DFT results

r2SCAN meta-GGA predicts that Y₃N₂ (0001) in R3̄m has a work function φ of 3.54 eV.
DD-RSH-CAM with spin-orbit coupling gives Ag2Ga2Te3S in C2 a theoretical difference between the lowest direct and fundamental band gaps (E_dir − Eg) in DD-RSH-CAM of 0.00 eV.
r2SCANh gives AlFeSr₂O₆ in Fm3̄m a theoretical minimum direct energy gap of 1.14 eV, a crystal density of 5.53 g/cm³ and a formation energy with respect to competing phases of 46 meV atom⁻¹.
r2SCAN meta-GGA predicts that HoTiSi in P4/nmm has a ΔEf of -0.74 eV per atom.
DFT (PBEsol) predicts that ZrHfC in Imma has an incompressibility of 144 GPa.
r2SCAN meta-GGA gives VMn₂Ge in Fm3̄m a volume of 13.9 Å³/atom.
r2SCAN meta-GGA predicts that RuLa₂ in Pnma has a rigidity modulus of 18 GPa and a Young's modulus of elasticity of 46.9 GPa.
r2SCAN meta-GGA gives the (001) surface of Li2SrSiSe4 in I-42m an E_surf of 0.51 J/m2.